DFT results

TbCuIn (P-62m) by r²SCAN → incompressibility 84 GPa
rhombohedral ZrNb7 (R-3m) by r²SCAN → incompressibility 158 GPa
Ti2MnAu (P4/mmm) by r²SCAN → incompressibility 117 GPa
cubic YbZn13 (Fm-3c) by r²SCAN → incompressibility 90 GPa
tetragonal Hf2TiAuC (P4/mmm) by r²SCAN → incompressibility 177 GPa
monoclinic CoAuTe4 (P2/m) by r²SCAN+rVV10 → incompressibility 41 GPa
C2H8Co3O10S2 (P21/c) by r²SCAN+rVV10 → incompressibility 46 GPa
LiCaSi2 (Pnma) by r²SCAN → incompressibility 51 GPa